Task: estimate the r2SCAN meta-GGA result for Sn<sub>2</sub>Ga<sub>6</sub>Zn (C2/m, No. 12).
Answer: Fermi-level density of states 0.40 per eV per atom

Q: What does r2SCAN+rVV10 give for Bi<sub>4</sub>Au<sub>4</sub>Ba<sub>3</sub> (Immm, No. 71)?
A: The Fermi-level density of states is 0.22 per eV per atom.

Q: What does r2SCAN meta-GGA give for Al<sub>3</sub>Pd<sub>4</sub>Y (R-3m, No. 166)?
A: The Fermi-level density of states is 0.32 per eV per atom.

Task: estimate the r2SCAN+U result for Mn<sub>3</sub>Cu<sub>3</sub>Te<sub>2</sub>O<sub>16</sub> (Cm, No. 8).
Answer: Fermi-level density of states 0.13 per eV per atom